DFT results

formula & case & method & remark & result \\
\hline
the reaction EtCpH* → (EtCp)* + H* on Co/Si-terminated CoSi2(110) & EtCpH: 1-ethylcyclopentadiene & harmonic transition-state theory on rev-vdW-DF2 & this method missed its lab check on barriers & 200 °C forward rate constant, log10(k/s⁻¹) 6.3; 300 °C forward rate constant, log10(k/s⁻¹) 7.6; 400 °C forward rate constant, log10(k/s⁻¹) 8.5; log10 of the site-normalized backward rate constant in s⁻¹ at unit coverages, 300 °C 7.3; log₁₀ of the surface reaction probability per collision from the gas phase at 300 °C 0.0 \\
reaction Ru(acac)(CO)2* → Ru(acac)(CO)* + CO* on Ru(10-15) & acac: acetylacetonate & harmonic transition-state theory on RPBE//rev-vdW-DF2 & the barrier may be too low, as DFT didn't follow the whole path & 200 °C forward rate constant, log10(k/s⁻¹) 4.4; 300 °C forward rate constant, log10(k/s⁻¹) 5.6; 400 °C forward rate constant, log10(k/s⁻¹) 6.4; log10 of the site-normalized backward rate constant in s⁻¹ at unit coverages, 300 °C 3.8 \\
reaction Rh(acac)* + O* → Rh* + CH3C(O)2CHC(CH3)O* on Rh(111) & acac: acetylacetonate & harmonic transition-state theory on rev-vdW-DF2 & this method missed its lab check on barriers; the saddle is only one stage's, and another may be higher; DFT didn't follow the whole path & log10 of the forward reaction rate per site in s⁻¹ at unit coverages and 200 °C -2.2; log10 of the forward reaction rate per site in s⁻¹ at unit coverages and 300 °C 0.3; log10 of the forward reaction rate per site in s⁻¹ at unit coverages and 400 °C 2.1; log10 of the site-normalized backward rate constant in s⁻¹ at unit coverages, 300 °C 10.4 \\
surface dissociation step CH$_3$C(NH)NH$_2$* + * → CH$_3$C(N)NH$_2$* + H* on Al/Co-terminated CoAl(110) & - & harmonic transition-state theory on r2SCAN+rVV10//rev-vdW-DF2 & the same calculation in rev-vdW-DF2 missed its lab check on barriers; the slab's lower magnetic state isn't used & 200 °C forward rate constant, log10(k/s⁻¹) 8.5; 300 °C forward rate constant, log10(k/s⁻¹) 9.3; 400 °C forward rate constant, log10(k/s⁻¹) 9.9; log10 of the site-normalized backward rate constant in s⁻¹ at unit coverages, 300 °C 0.5; log₁₀ of the surface reaction probability per collision from the gas phase at 300 °C 0.0 \\
loss of one H atom from adsorbed CHNH to the W(110) surface, leaving HCN* and H* & - & harmonic transition-state theory on rev-vdW-DF2 & this method missed its lab check on barriers & 200 °C forward rate constant, log10(k/s⁻¹) 4.1; 300 °C forward rate constant, log10(k/s⁻¹) 5.6; 400 °C forward rate constant, log10(k/s⁻¹) 6.8; log10 of the site-normalized backward rate constant in s⁻¹ at unit coverages, 300 °C -2.1 \\
the reaction cyclo[C(CH2CH3)(SiH)CHCHCHCH]* → cyclo[C(CH2CH3)(Si)CHCHCHCH]* + H* on Si-terminated NiSi2(111) & - & harmonic transition-state theory on optB88-vdW//rev-vdW-DF2 & the same calculation in rev-vdW-DF2 missed its lab check on barriers & 200 °C forward rate constant, log10(k/s⁻¹) 3.9; 300 °C forward rate constant, log10(k/s⁻¹) 5.7; 400 °C forward rate constant, log10(k/s⁻¹) 7.0; log10 of the site-normalized backward rate constant in s⁻¹ at unit coverages, 300 °C 6.7 \\
elementary step SiCH3(ads) + H(ads) → CH4(ads) + Si(ads) on Ir(111) & - & harmonic transition-state theory on r2SCAN+rVV10//rev-vdW-DF2 & the same calculation in rev-vdW-DF2 missed its lab check on barriers & log10 of the forward reaction rate per site in s⁻¹ at unit coverages and 200 °C -11.4; log10 of the forward reaction rate per site in s⁻¹ at unit coverages and 300 °C -7.1; log10 of the forward reaction rate per site in s⁻¹ at unit coverages and 400 °C -4.1; log10 of the site-normalized backward rate constant in s⁻¹ at unit coverages, 300 °C 0.7 \\
CH$_3$CH$_2$CH$_2$CH$_3$* dissociation into CH$_3$CH$_2$CH$_2$CH$_2$* and H* on the Si-terminated C49-TiSi$_2$(021) surface (a < c < b) & - & harmonic transition-state theory on optB88-vdW//rev-vdW-DF2 & the same calculation in rev-vdW-DF2 missed its lab check on barriers & 200 °C forward rate constant, log10(k/s⁻¹) -4.9; 300 °C forward rate constant, log10(k/s⁻¹) -2.1; 400 °C forward rate constant, log10(k/s⁻¹) -0.1; log10 of the site-normalized backward rate constant in s⁻¹ at unit coverages, 300 °C -4.9; log₁₀ of the surface reaction probability per collision from the gas phase at 300 °C -13.9 \\
CH$_2$CCHC dissociation into CH$_2$C and CHC on the Si-terminated (011) surface of PtSi (lattice axes b < a < c) & - & harmonic transition-state theory on r2SCAN+rVV10//rev-vdW-DF2 & the same calculation in rev-vdW-DF2 missed its lab check on barriers & 200 °C forward rate constant, log10(k/s⁻¹) -4.3; 300 °C forward rate constant, log10(k/s⁻¹) -0.9; 400 °C forward rate constant, log10(k/s⁻¹) 1.4 \\
reaction Ru(Me-amd)(CO)* → Ru(Me-amd)* + CO* on Ru/Si-terminated CsCl-type RuSi(110) & Me-amd: N,N'-dimethylacetamidinate & harmonic transition-state theory on RPBE//rev-vdW-DF2 & - & 200 °C forward rate constant, log10(k/s⁻¹) 1.3; 300 °C forward rate constant, log10(k/s⁻¹) 3.3; 400 °C forward rate constant, log10(k/s⁻¹) 4.6; log10 of the site-normalized backward rate constant in s⁻¹ at unit coverages, 300 °C 3.7 \\
reaction Ru(tmm)(CO)2* → Ru(tmm)(CO)* + CO* on Al-terminated RuAl(100) & tmm: trimethylenemethane & harmonic transition-state theory on RPBE//rev-vdW-DF2 & a bond is so stretched that an adsorbate may be little more than its pieces; the barrier may be far too high, as the path may not begin at the reactant's lowest pose & 200 °C forward rate constant, log10(k/s⁻¹) -4.4; 300 °C forward rate constant, log10(k/s⁻¹) -1.5; 400 °C forward rate constant, log10(k/s⁻¹) 0.5 \\
reaction step from MoO$_2$Cl$_2$* and AlH$_3$* to AlH$_3$Cl* and MoO$_2$Cl* on the Mo(110) facet & - & harmonic transition-state theory on RPBE//rev-vdW-DF2 & only an estimate, as no saddle converged & log10 of the forward reaction rate per site in s⁻¹ at unit coverages and 200 °C -4.9; log10 of the forward reaction rate per site in s⁻¹ at unit coverages and 300 °C -2.0; log10 of the forward reaction rate per site in s⁻¹ at unit coverages and 400 °C 0.1 \\